First-principles data

crystal	space group	method	remark	computed bandgap [eV]
Ca2 Pd1 Pt4 Si3	P-4m2	DFT-HSE06	-	0.00
antiperovskite Li3HTe	-	DFT-HSE06	-	3.62
Cs2 O12 Pu3 Th1	C2/m	DFT-HSE06	-	2.18
Ba2GaNbO6	R-3m	DFT-HSE06	-	4.63
Ba1 Mo2 O16 P4	P21/c	DFT-HSE06	-	3.24
Mg1 Pt8 Rh2	C2/m	DFT-HSE06	-	0.00
Pu1 Se4 Th1 Tl2	P2/m	DFT-HSE06	-	0.33
Ag1 Br6 K3 Rb2	C2/m	DFT-HSE06	-	4.27
lithium yttrium molybdate	P-1	GW (G0W0@r2SCAN)	-	5.48
C16H14N4O2S	P-1	DFT-HSE06	-	3.57
Cd1 F8 Ge1 Li2	Cmmm	DFT-HSE06	-	6.39
Ba8 I1 Sb5	I-4	r2SCAN+rVV10	-	1.23
Eu1 Li1 S3 Tb1	C2/m	DFT-HSE06	4f levels left out	0.82
Sb1 Y3	P42/n	r2SCAN+rVV10	-	0.00
F6 Hg1 Pb1	R-3	DFT-HSE06	-	3.08
Ba1 Ga1 Sb1	P3m1	r2SCAN+rVV10	-	0.28